## ullmannite (nickel antimony sulfide), (001)-oriented surface, 8.8 Å thick
DFT-PBEsol results
E<sub>surf</sub>: 0.62 J m⁻²

## trigonal AlGa<sub>3</sub>As<sub>4</sub> (11-20) (P3m1, No. 156), 6.0 Å thick
HSE06@PBE results
calculated energy gap: 1.54 eV
experiment: Ga0.75Al0.25As (alloy, F-43m): band gap 1.81 eV (film, 300 K, direct, reflectivity)

## V2CoNiSi2 (P-4m2)
DFT (r2SCAN) results
magnetic moment per atom: 0.17 μ_B/atom

## TiAlO3 (R-3), Zr substituting for Ti, 1 in 8
SevenNet-0 (machine-learned potential) results
ΔE<sub>sub</sub>: 0.05 eV